[DFT-r2SCAN] Pd5 Pt4 Zn4, slab model of the (110) surface, about 14 Å thick (on the ordered crystal's own axes), with Au for the outermost Pt: computed band gap = 0.00 eV
[HSEsol] orthorhombic Ag1 Pd8 Zn2 in Immm, #71, (0 0 1) slab, 11.9 Å film: computed band gap = 0.00 eV